First-principles data

a 4-layer stack of InSe in AbbA BccB CaaC AbbA stacking, sites lettered from the bottom, anions in capitals, doped by two symmetric gates, carriers at 300 K, atoms held fixed | r2SCAN+rVV10 (remark: not checked against measurements) | carrier density in layer 3 from the bottom normalized to the total of 1×10¹³ electrons/cm² 0.29 | carrier density in layer 4 from the bottom normalized to the total of 1×10¹³ electrons/cm² 0.22 | carrier density in layer 1 from the bottom normalized to the total of 3×10¹³ electrons/cm² 0.27 | carrier density in layer 2 from the bottom normalized to the total of 3×10¹³ electrons/cm² 0.22 | carrier density in layer 3 from the bottom normalized to the total of 3×10¹³ electrons/cm² 0.22 | carrier density in layer 4 from the bottom normalized to the total of 3×10¹³ electrons/cm² 0.28
a 4-layer stack of WS2 in AbA BcB CaC AbA stacking, sites lettered from the bottom, anions in capitals, doped by two symmetric gates, carriers at 300 K, atoms held fixed | r2SCAN+rVV10 (remark: not checked against measurements) | carrier density in layer 3 from the bottom normalized to the total of 1×10¹³ electrons/cm² 0.21 | carrier density in layer 4 from the bottom normalized to the total of 1×10¹³ electrons/cm² 0.10 | carrier density in layer 1 from the bottom normalized to the total of 3×10¹³ electrons/cm² 0.39 | carrier density in layer 2 from the bottom normalized to the total of 3×10¹³ electrons/cm² 0.20 | carrier density in layer 3 from the bottom normalized to the total of 3×10¹³ electrons/cm² 0.17 | carrier density in layer 4 from the bottom normalized to the total of 3×10¹³ electrons/cm² 0.25
4-layer MoS₂ nanosheet with AbA–BcB–AbA–BcB interlayer registry, planes listed from the bottom, A/B/C for anions, doped via symmetric top and back gates, Fermi-Dirac smearing of 300 K, atomic coordinates frozen | r2SCAN+rVV10 (remark: not checked against measurements) | carrier density in layer 3 from the bottom normalized to the total of 1×10¹³ electrons/cm² 0.29 | carrier density in layer 4 from the bottom normalized to the total of 1×10¹³ electrons/cm² 0.22 | carrier density in layer 1 from the bottom normalized to the total of 3×10¹³ electrons/cm² 0.41 | carrier density in layer 2 from the bottom normalized to the total of 3×10¹³ electrons/cm² 0.08 | carrier density in layer 3 from the bottom normalized to the total of 3×10¹³ electrons/cm² 0.18 | carrier density in layer 4 from the bottom normalized to the total of 3×10¹³ electrons/cm² 0.33